Calculated properties

We ran optB88-vdW//r2SCAN+rVV10 on the reaction Mo(MeCp)(CO)2(NO) → O* + C8H7MoNO2* (Mo(MeCp)(CO)2(NO) = dicarbonyl(methylcyclopentadienyl)(nitrosyl)molybdenum) at a full inhibitor layer of acetic acid (bound by AcOH → C2H3O2* + ½ H2; 7.4 per nm²) on bare tungsten(110) (1.48 nm² cell) (remark: not checked against measurements; from a constrained structure, not a true saddle; the inhibitors move aside, over an unknown barrier) and found that its transition-state energy (relative to the separated reactants) is 3.48 eV and its activation barrier (from the adsorbed state) is 4.13 eV.
We ran B2GP-PLYP-D3(BJ)//ωB97X-D3(BJ) on gaseous MnO3 (name: manganese trioxide) (remark: not checked against measurements) and found that its vertical electron affinity is 2.55 eV and its adiabatic electron affinity is 2.80 eV.
When the gas-phase reaction BiMe2Et → BiMe2 + Et is calculated with a collision-limit estimate on r2SCAN-D4//PBE0-D3(BJ) (remark: not checked against measurements), the log10 of an upper bound on the high-pressure rate constant in s⁻¹ (200 °C) is -0.5, the log10 of an upper bound on the high-pressure rate constant in s⁻¹ (300 °C) is 3.0 and the log10 of an upper bound on the high-pressure rate constant in s⁻¹ (400 °C) is 5.4.
When the gas-phase reaction Ni(CO)3(PEt3) → Ni(CO)3 + PEt3 is calculated with r2SCAN-D4//PBE0-D3(BJ) (remark: this method missed its lab check), the bond dissociation enthalpy at 298 K is 169.2 kJ/mol.
When 1T-ZrS2 monolayer, free-standing, with one top-side S point vacancy and one Li atom (where it lands from below) is calculated with r2SCAN+rVV10 (remark: the spin state depends on the k-mesh), the Hirshfeld moment of Li is 0.00 μB and the net spin moment is 1 μB.
We ran DFT (r2SCAN) on one added water molecule (whole or as two hydroxyls) in amorphous In-Ga-Zn oxide (In:Ga:Zn = 5:1:6) (charge 0, as two hydroxyls, with O bonded to Zn at 2.01 Å, Zn at 2.18 Å, In at 2.21 Å, and O bonded to Ga at 2.04 Å, In at 2.35 Å, Zn at 2.38 Å) (remark: a learned potential made the glass) and found that its highest harmonic wavenumber of the defect's atoms, with the host held is 3683 cm-1 and its mean Bader charge of that O is -1.27 e.
We ran r2SCAN-D4//ωB97X-D3(BJ) on the gas-phase dissociation Ru(allyl)(CO)3 → Ru(allyl)(CO)2 + CO (remark: not checked against measurements) and found that its bond dissociation energy at 0 K is 1.40 eV.
We ran r2SCAN+rVV10 on the etch step Cl2(g) → Cl (on a further Si) + Cl (on the site's own Si and its neighbour H), with the surface's Si-H (the named bond) parted (the first reaction of Cl2 near the Si-H end group's bond of (*Si)(*SiH)2SiH) on Si(110) with a monolayer of H (one on each outermost Si atom) (1.25 nm² cell) and found that its Cl-Cl distance at the transition state (a bond that the reaction breaks) is 2.51 Å.
We ran PBEsol on HSE06 geometries on interstitial O in 4H-SiC in P63mc (4H polytype, charge -1, spin 1/2, about Cs symmetry, nucleus: C with 4 Si at 1.88 to 1.90 Å, 3.6 Å from the atom with the most spin) (remark: this charge is never the stable one; probably depends on the cell's size) and found that its isotropic ¹³C hyperfine coupling a is 31.4 MHz, its axial ¹³C hyperfine coupling b (A∥ = a + 2b) is 0.27 MHz and its net spin on the atom (in its Voronoi cell) is 0.007 electrons.
We ran scalar-relativistic MP2 on an isolated neutral Rb–Re atom pair (lowest electronic state found, spin-unrestricted) (remark: less sure, as one determinant describes the pair poorly; unlike r2SCAN's) and found that its net number of unpaired spins (2.8 Å apart) is 6 and its net number of unpaired spins (3 Å apart) is 6.
When CH2CHO(a) → CH2CO(a) + H(a) on the Ir(111) facet is calculated with RPBE//rev-vdW-DF2 (remark: not checked against measurements), the reaction energy (each species adsorbed separately) is -0.33 eV.
We ran r2SCAN+rVV10 on Si(nPr)(OMe)3 adsorbed on amorphous SiO2 with 4.1 OH per nm² (coverage 0.69 per nm², intact) (remark: one small patch, and a learned potential made the glass; the surface is metastable, as it has a lower form) and found that its shortest hydrogen bond (O-H···O, from the surface's H to the acceptor) is 1.69 Å, its largest change in Si-O bond length on adsorption is 0.028 Å, its largest change in C-O bond length on adsorption is 0.027 Å and its largest change in Si-C bond length on adsorption is -0.014 Å.
We ran rev-vdW-DF2 on C_Se point defect in unsupported puckered 2D GeSe (remark: such values missed their lab check) and found that its transition level above valence band (0/-1) is 0.54 eV, its transition level below conduction band (0/-1) is 0.65 eV, its transition level relative to the vacuum level (0/-1) is -4.17 eV, its transition level above valence band (-1/-2) is 1.12 eV, its transition level below conduction band (-1/-2) is 0.07 eV and its transition level relative to the vacuum level (-1/-2) is -3.59 eV.
When adsorbed CO2 on NiAl(110) (mixed Al/Ni termination, CO precoverage 4.3 nm⁻²) (0.94 nm² cell) is calculated with rev-vdW-DF2, the shortest bond from adsorbate O to surface Al is 1.91 Å, the shortest bond from adsorbate C to surface Ni is 1.92 Å, the shortest bond from adsorbate C to surface Al is 2.39 Å and the longest O-C bond length within the adsorbate is 1.31 Å.
We ran transition-state theory on optB88-vdW//r2SCAN+rVV10 on the reaction HfCpCl3 → Hf(C5H5)Cl2* + Cl* (HfCpCl3 = trichloro(cyclopentadienyl)hafnium) at a full inhibitor layer of butanethiol (bound by BuSH → C4H9S* + ½ H2; 5.7 per nm²), less one molecule per cell, on bare ruthenium(0001) (1.57 nm² cell, gas at 10 Pa) (remark: not checked against measurements; from a constrained structure, not a true saddle; the inhibitors move aside, over an unknown barrier; the product can fall back, so it assumes a further step that takes 1 s; the top may be a constrained point on the way into the layer; with estimated vibrations) and found that its log10 of the net rate per site in s⁻¹, ignoring competing reactions (150 °C) is -17.3, its log10 of the net rate per site in s⁻¹, ignoring competing reactions (250 °C) is -16.8 and its log10 of the net rate per site in s⁻¹, ignoring competing reactions (350 °C) is -16.4.
We ran RPBE on a single Cu adatom on Cu(111) under 3% of biaxial tension (remark: the same calculation in r2SCAN+rVV10 missed its lab check on metal adatoms) and found that its adsorption energy from the free atom (negative if bound) is -2.281 eV.
When one Pt atom on free-standing graphene with a four-atom vacancy (one C plus its three nearest neighbours removed) whose 6 rim atoms each carry one H (at the transition state for passing through) is calculated with r2SCAN+rVV10 (remark: an electronic state is unsure), the distance from the sheet's mid-plane is 0.60 Å, the Bader charge of Pt is 0.17 e, the Hirshfeld moment of Pt is 0.00 μB, the net spin moment is 0 μB, the shortest Pt-C distance is 2.07 Å and the deformation energy of the sheet is 1.57 eV.
When Cp adsorbed on Si-terminated CoSi2(111) precovered with 16.1 Si per nm² (1.12 nm² cell) is calculated with rev-vdW-DF2, the shortest bond from adsorbate C to surface Si is 1.98 Å and the longest C-C bond length within the adsorbate is 1.57 Å.
When an O atom (bonded to 2 Ga at 1.76 to 1.80 Å) in amorphous InGaZnO_x (In/Ga/Zn molar ratio 1/3/6) (defect-free, quenched sample 1) is calculated with LAK on r2SCAN geometries (remark: such values missed their lab check; a learned potential made the glass; the sign means little, as η is near 1), the quadrupole coupling C_Q of ¹⁷O is -4.76 MHz.
We ran optB88-vdW//rev-vdW-DF2 on atomic C adsorbed on Mo(110) precovered with 12.5 CO per nm² (1.12 nm² cell) (remark: the same calculation in rev-vdW-DF2 missed its lab check on clean surfaces) and found that its formation energy (against CH4(g) and H2(g)) is 2.04 eV and its change in adsorption energy from the clean surface (positive if weaker) is 1.12 eV.
When atomic F on the mono-H Ge(100) 2×1 dimer surface (coverage 0.78 per nm²) is calculated with rev-vdW-DF2//r2SCAN+rVV10 (remark: not checked against measurements; a bond of the surface opens), the adsorption energy (negative if bound) is -3.35 eV and the adsorption energy (against half a free F2 molecule) is -2.17 eV.
We ran HSE06-D3(BJ)//r2SCAN+rVV10 on the reaction La* + 3 F* + Ga(NMe2)3(g) → La vacancy + LaF2(NMe2)(g) + GaF(NMe2)2(g) at a top La atom (originally bonded to 9 F) on LaF3(0001) (1.33 nm² cell) (remark: r2SCAN+rVV10 missed its lab check on which materials etch) and found that its overall reaction energy per atom removed is 6.62 eV.
We ran harmonic transition-state theory on r2SCAN+rVV10//rev-vdW-DF2 on the reaction SiH4* + Cl* → SiH3* + HCl* on Si-terminated ZrSi2(021) (axes c < a < b) (remark: the same calculation in rev-vdW-DF2 missed its lab check on barriers; probably too high; only an estimate, as no saddle converged) and found that its log10 of the forward rate constant in s⁻¹ (200 °C, per site at unit coverages) is -1.7, its log10 of the forward rate constant in s⁻¹ (300 °C, per site at unit coverages) is 0.8, its log10 of the forward rate constant in s⁻¹ (400 °C, per site at unit coverages) is 2.6 and its log10 of the backward rate constant in s⁻¹ (300 °C, per site at unit coverages) is 6.5.
We ran PBEsol on r2SCAN+rVV10 geometries on a shorted capacitor of polar (Pca21) HfO2 (001) between IrAl(110) electrodes (8 cation planes thick, CsCl-type IrAl strained to fit the film, abrupt single-domain model, polarization counted from cubic fluorite) (remark: the same calculation in r2SCAN+rVV10 missed its lab check; sensitive to the k-mesh; includes any change in the interface's bonding) and found that its change in the electron barrier on polarization switching (pointing away from the electrode minus toward it) is -0.01 eV.